Q: What does PBEsol + Kubo-Greenwood give for antisite mixing between the sublattices of osmium monosilicide in Pm-3m (long-range order 0.75, with 1 for full order and 0 for random, initialized ferromagnetically, frozen ions, averaged over crystal directions) (remark: not checked against measurements; the true value may be far higher, owing to localization; run without spin, though such a defect may be magnetic; spin-orbit coupling, which is left out, would probably raise it; the lattice partly rebuilt itself on relaxing; relaxed without spin)?
A: The residual resistivity of one spin channel alone (spin parallel to the starting moments) is 600 μΩ cm and the residual resistivity of one spin channel alone (spin antiparallel to the starting moments) is 600 μΩ cm.

Task: estimate the r2SCAN + Kubo-Greenwood on PBEsol geometries result for antisite mixing between the sublattices of titanium monosilicide in Pnma (long-range order 0.50, with 1 for full order and 0 for random, initialized ferromagnetically, frozen ions, averaged over crystal directions) (remark: not checked against measurements; the lattice partly rebuilt itself on relaxing; a cell changed shape, which a film might not allow; this functional tends to overestimate metals' moments; relaxed without spin).
Answer: residual resistivity of one spin channel alone (spin parallel to the starting moments) 390 μΩ cm and residual resistivity of one spin channel alone (spin antiparallel to the starting moments) 390 μΩ cm